DFT results

Crystal  Case  Theory  Remark  Result
low quartz (SiO$_2$)  F$_\text{i}$-S$_\text{O}$ associate, charge 0, spin 1/2, about C1 symmetry, nucleus: O with 2 Si at 1.61 Å, 3.26 Å from the atom with the most spin  r²SCAN on HSE06 geometries  -  quadrupole coupling eQVzz/h of ¹⁷O -5.24 MHz; net spin on the atom (in its Voronoi cell) 0.009 electrons
hydroxylated (001) surface of monoclinic HfO$_2$ with 7.6 bridging OH groups per nm²  band of the antisymmetric Hf-O stretch of O bonded to three Hf (the highest in wavenumber of 3 such; one mode per cell) at the reacting site before the step O-H* + (O)2HfCl2* → (O)3HfCl* + HCl (earlier: HfCl4 binds at O-H and loses Cl as HCl, then the grafted group loses Cl as HCl to another O-H; one surface proton had also moved), 1.1 nm² cell  rev-vdW-DF2  not checked against measurements  infrared intensity (per cell, field normal to the surface) 69 km/mol